Computed values

* diamond cubic elemental silicon, (V(Si)–Se(Si)) defect complex, charge +1, spin 1/2, about Cs symmetry, nucleus: Si with 3 Si at 2.36 to 2.48 Å, 3.68 Å from the atom with the most spin, mean of 2 alike: DFT-HSE06 (remark: the isotropic part lacks core polarization) isotropic ²⁹Si hyperfine coupling a -35.7 MHz, axial ²⁹Si hyperfine coupling b (A∥ = a + 2b) -2.34 MHz
* β-trisilicon tetranitride (space group No. 176), Cr(Si), charge 0, spin 1, about Cs symmetry, nucleus: Si with 4 N at 1.73 to 1.74 Å, 2.98 Å from the atom with the most spin: PBEsol on HSE06 geometries (remark: the isotropic part lacks core polarization) isotropic ²⁹Si hyperfine coupling a -12.8 MHz, axial ²⁹Si hyperfine coupling b (A∥ = a + 2b) -0.99 MHz
* disilicon dinitride oxide (space group No. 36), (V(O)–N(O)) defect complex, charge 0, spin 1/2, about Cs symmetry, nucleus: Si with 4 N at 1.69 to 1.73 Å, 1.69 Å from the atom with the most spin, mean of 2 alike: r²SCAN on HSE06 geometries (remark: the isotropic part lacks core polarization) isotropic ²⁹Si hyperfine coupling a 33.0 MHz, axial ²⁹Si hyperfine coupling b (A∥ = a + 2b) -0.90 MHz
* α-quartz silicon dioxide (space group No. 154), (H(i)–F(i)) defect complex, charge +1, spin 1/2, about C1 symmetry, nucleus: Si with 4 O at 1.59 to 1.69 Å, 1.69 Å from the atom with the most spin: r²SCAN on HSE06 geometries (remark: HSE06, which gave the structure, may spread the hole too far; the isotropic part lacks core polarization) isotropic ²⁹Si hyperfine coupling a 23.5 MHz, axial ²⁹Si hyperfine coupling b (A∥ = a + 2b) -0.56 MHz
* 4H-carborundum, (O(i)–B(C)) defect complex, 4H polytype, charge 0, spin 1/2, on the hexagonal site of C, about Cs symmetry, nucleus: Si with 4 C at 1.88 to 1.89 Å, 4.66 Å from the atom with the most spin: PBEsol on HSE06 geometries (remark: this charge is never the stable one; the isotropic part lacks core polarization) isotropic ²⁹Si hyperfine coupling a -34.3 MHz, axial ²⁹Si hyperfine coupling b (A∥ = a + 2b) -4.95 MHz
* zinc blende Si0.5Ge0.5, Cu(Si), an ordered alloy, charge -2, spin 1/2, about Cs symmetry, nucleus: Si with 4 Ge at 2.41 Å, 2.41 Å from the atom with the most spin, mean of 2 alike: r²SCAN on HSE06 geometries (remark: the isotropic part lacks core polarization) isotropic ²⁹Si hyperfine coupling a -16.5 MHz, axial ²⁹Si hyperfine coupling b (A∥ = a + 2b) -2.92 MHz